Computed values

rhombohedral BiSbTe<sub>3</sub> (R3m, rhombohedral) | PBE+D3(BJ) | volume 32 Å³/atom
C (Fmmm), neutral H interstitial, 48-atom cell, from the pure elements | DFT (LDA) (remark: doubtful: it includes the strain energy of another functional's geometry) | formation energy 1.8 eV